DFT results

Within r²SCAN, interstitial Ga atom in the vicinity of the a-HfO2/a-InGaZn4O7 interface (site in a-HfO2 at 0.1 Å from interface no. 2, coordinated by 5 O in the +3 state and by 5 O in the +1 state) (remark: one site in one model; a metastable level in HSE06; the same calculation in HSE06 missed its lab check) is found to have an Et − Ev (+2/+1), a-InGaZn4O7 of 1.29 eV.